{"compound": "Zr₃PdNiCuAl₃", "space_group": "P-6, no. 174", "system": "-0.75% (11-20) biaxial strain", "method": "DFT-HSE06", "density of states within about 0.2 eV of the Fermi level [states/eV per atom]": 0.410, "energy relative to the unstrained cell [meV/atom]": 1.224, "mean in-plane stress, positive in tension [GPa]": -1.656}
{"compound": "Nb3Al2Mo4", "space_group": "P-3m1", "system": "-3% uniaxial strain along [1-100]", "method": "DFT-r2SCAN", "density of states within about 0.2 eV of the Fermi level [states/eV per atom]": 0.575, "energy relative to the unstrained cell [meV/atom]": 8.585, "uniaxial stress, positive in tension [GPa]": -5.816}
{"compound": "ordered Hf₂.₅Ti₀.₅Rh₂", "space_group": "P4/mmm, no. 123", "method": "DFT-PBEsol", "density of states within about 0.2 eV of the Fermi level [states/eV per atom]": 0.804}
{"compound": "InTe2", "space_group": "P-3m1", "system": "-0.5% biaxial strain in the (10-10) plane", "method": "HSEsol", "density of states within about 0.2 eV of the Fermi level [states/eV per atom]": 0.490, "mean Fermi velocity [10⁵ m/s]": 8.445}
{"compound": "W2ReSSe5", "space_group": "Cm", "system": "-3% biaxial strain in the (001) plane", "method": "mBEEF", "density of states within about 0.2 eV of the Fermi level [states/eV per atom]": 0.346}
{"compound": "SrNbF6", "space_group": "Fm-3m", "method": "DFT (LDA)", "remark": "doubtful: the average over energy may be far from the value at the Fermi level itself, and can even change the other way", "density of states within about 0.2 eV of the Fermi level [states/eV per atom]": 1.608}
{"compound": "SrAuAl₂Ge", "space_group": "I4mm, no. 107", "system": "at 1.5 GPa", "method": "mBEEF", "density of states within about 0.2 eV of the Fermi level [states/eV per atom]": 0.247}
{"compound": "Co₂Pt₃", "space_group": "C2/m, no. 12", "method": "MS0", "density of states within about 0.2 eV of the Fermi level [states/eV per atom]": 0.584, "spin polarisation near the Fermi level [%]": -10.42, "largest spin moment on one atom [μB]": 2.176}
{"compound": "Ru₃Rh", "space_group": "Pmm2, no. 25", "system": "in the unit cell of Ru₃Co", "method": "DFT-PBEsol", "density of states within about 0.2 eV of the Fermi level [states/eV per atom]": 0.788, "mean Fermi velocity [10⁵ m/s]": 5.595}
{"compound": "SrIrPd", "space_group": "Imma", "method": "DFT (LDA)", "density of states within about 0.2 eV of the Fermi level [states/eV per atom]": 0.599}
{"compound": "Zr2MoGe6", "space_group": "C222", "method": "DFT-PBEsol", "density of states within about 0.2 eV of the Fermi level [states/eV per atom]": 0.283, "shear modulus (Hill average) [GPa]": 103.1, "Young's modulus (Hill average) [GPa]": 248.1, "Poisson's ratio (Hill average)": 0.203, "longitudinal speed of sound in a polycrystal [km/s]": 5.909, "transverse speed of sound in a polycrystal [km/s]": 3.606}
{"compound": "Nb₄Mo₃Ru", "space_group": "Pmmm, no. 47", "system": "+2% (001) biaxial strain", "method": "DFT-r2SCAN", "density of states within about 0.2 eV of the Fermi level [states/eV per atom]": 0.583, "energy relative to the unstrained cell [meV/atom]": 13.17, "mean in-plane stress, positive in tension [GPa]": 6.351}
{"compound": "CoAgInBi", "space_group": "Pmn2₁, no. 31", "system": "ε_[100] = -2.25%, uniaxial", "method": "TM", "density of states within about 0.2 eV of the Fermi level [states/eV per atom]": 0.615}
{"compound": "PbSiGe₂", "space_group": "Pmm2, no. 25", "method": "DFT (LDA)", "density of states within about 0.2 eV of the Fermi level [states/eV per atom]": 0.124}
{"compound": "V₂GaSi", "space_group": "P6₃/mmc, no. 194", "method": "DFT-PBEsol", "density of states within about 0.2 eV of the Fermi level [states/eV per atom]": 0.852, "shear modulus (Hill average) [GPa]": 54.08, "Young's modulus (Hill average) [GPa]": 143.3, "elastic constant C11 [GPa]": 163.9, "elastic constant C12 [GPa]": 110.2, "elastic constant C13 [GPa]": 125.3}
{"compound": "UAuP₂", "space_group": "I4/mmm, no. 139", "method": "DFT (LDA)", "density of states within about 0.2 eV of the Fermi level [states/eV per atom]": 1.360}